Relaxed structures from a DFT study of a free-standing 0.8 nm thick (100) film of AuAl2 (Fm-3m); 5 atomic layers, both faces Al-terminated

They can include metastable forms, forms that only their symmetry keeps from distorting, and reference structures, such as a clean host or a free molecule. Many lattices were held, and may come from another functional.

A film (6 Al and 2 Au atoms), relaxed in PBEsol:
8
Lattice="4.2457 0 0 0 4.2457 0 0 0 21" pbc="T T F"
Al 2.123 0 7.496
Al 0 2.123 7.496
Au 2.123 2.123 9.002
Al 2.123 0 10.5
Al 0 2.123 10.5
Au 0 0 11.998
Al 2.123 0 13.504
Al 0 2.123 13.504

A film (6 Al and 2 Au atoms), relaxed in r2SCAN:
8
Lattice="4.2457 0 0 0 4.2457 0 0 0 21" pbc="T T F"
Al 2.123 0 7.517
Al 0 2.123 7.517
Au 2.123 2.123 9.007
Al 2.123 0 10.5
Al 0 2.123 10.5
Au 0 0 11.993
Al 2.123 0 13.483
Al 0 2.123 13.483
